1. adsorbed CH2CHCHCH2O on Ru(10-11): rev-vdW-DF2 net Bader charge on the adsorbate -0.91 e, work function change on adsorption (one adsorbate per 0.93 nm²) -0.88 eV, highest harmonic wavenumber of the adsorbate 3036 cm-1
2. H2O on Si-terminated tetragonal MoSi2(112) with 7.3 preadsorbed O atoms per nm², supercell area of 1.24 nm²: rev-vdW-DF2 (remark: the surface itself rearranges; the layer rearranges into a lower form than its reference; the layer has a lower arrangement that the search missed; may include a further rebuilding of the surface) net Bader charge on the adsorbate -0.04 e, work function change on adsorption -0.60 eV, highest harmonic wavenumber of the adsorbate 3606 cm-1
3. SiMe3(NHSiMe3) adsorbed on TiN(111), with a full layer of NH in the places of the next N, coverage 0.68 per nm², intact: r2SCAN+rVV10 (remark: an idealized termination) net Bader charge on the adsorbate -0.01 e, work function change on adsorption 0.16 eV
4. Al(CH3CH(CH2)CH3) adsorbed on Al-terminated RuAl(100): rev-vdW-DF2 net Bader charge on the adsorbate -0.57 e, work function change on adsorption (one adsorbate per 1.07 nm²) 0.22 eV, highest harmonic wavenumber of the adsorbate 2995 cm-1